compound & space group & case & method & remark & E$_{f}$ [eV atom⁻¹] \\
\hline
Cu$_{2}$AlBSe$_{4}$ & I$\bar{4}$ & - & PET-MAD-S 1.6 (machine-learned potential) & - & -0.47 \\
ScVFe2 & P4/mmm & - & WC & doubtful: it includes the strain energy of another functional's geometry & -0.16 \\
InAlTeS$_{2}$ & Cm & - & rVV10 & - & -0.69 \\
Ba$_{2}$Sr$_{2}$Se$_{3}$Te & I4/mmm & - & HSE06 & - & -2.15 \\
Sn$_{6}$CuAg$_{5}$ & R$\bar{3}$ & - & HSE06 & - & 0.08 \\
TaMo & C2/m & - & r2SCAN+SOC & doubtful: it includes the strain energy of another functional's geometry & -0.17 \\
ThZrTiO6 & Cm & - & PBEsol & - & -3.49 \\
Ag$_{2}$AlBO$_{4}$ & I$\bar{4}$ & - & optPBE-vdW & doubtful: it includes the strain energy of another functional's geometry & -1.86 \\
Mo3RuCo2Si3 & P3m1 & - & PBEsol & - & -0.12 \\
NbRuNiAl & F$\bar{4}$3m & - & BLYP & doubtful: it includes the strain energy of another functional's geometry & -0.44 \\
HfTiSe$_{2}$Te$_{2}$ & Cm & isolated sheet, 1 layer & HSE06+D3(BJ) & doubtful: it includes the strain energy of another functional's geometry & -0.95 \\
Cd$_{3}$Pb$_{2}$Sn$_{3}$S$_{8}$ & Pmm2 & - & LDA & doubtful: it includes the strain energy of another functional's geometry & -0.53 \\
ordered Ga$_{0.4}$Al$_{0.6}$N & C2/m & - & r2SCAN & - & -0.92 \\
La$_{3}$Au$_{3}$As$_{2}$PH$_{3}$ & R3 & - & PET-OMat-S+D3(BJ) (machine-learned potential) & - & -0.84 \\
Ti$_{4}$Fe$_{5}$Al & P4/mmm & - & r2SCAN & - & -0.24 \\
NaIBr$_{2}$ & P6$_{3}$/mmc & - & HSE06 & - & -0.95 \\
Bi$_{3}$AsS$_{3}$ & P2$_{1}$/m & - & HSE06 & - & -0.21 \\
Ti$_{4}$Fe$_{2}$PdPtSb$_{4}$ & I$\bar{4}$ & - & PBEsol & - & -0.69 \\
Ca$_{4}$Nb$_{4}$SnGe$_{3}$ & Amm2 & - & PET-MAD-S 1.6 (machine-learned potential) & - & -0.47 \\
ScTe & P4/nmm & - & PBEsol & - & -1.19 \\
PdNiPtSi$_{2}$ & Pmc2$_{1}$ & - & HSE06 & - & -0.64 \\
LaFI$_{2}$ & P6$_{3}$/mmc & isolated sheet, 1 layer & rev-vdW-DF2 & - & -2.69 \\
ZnSnAsSb & I2$_{1}$2$_{1}$2$_{1}$ & - & r2SCAN & - & -0.16 \\
Pb2SnSSe2 & Imm2 & - & vdW-DF & doubtful: it includes the strain energy of another functional's geometry & -0.61 \\